{"formula": "antimony telluroiodide", "sg": "R3m", "xc": "r²SCAN+rVV10", "electron DOS mass [m_e]": 0.39, "smallest principal value of the conduction-band effective mass tensor [m_e]": 0.30, "maximum directional electron effective mass [m_e]": 0.70, "interband spacing to the next-higher band at the electron band edge [eV]": 0.50, "hole DOS mass [m_e]": 1.43, "hole effective mass in the lightest direction [m_e]": 0.51}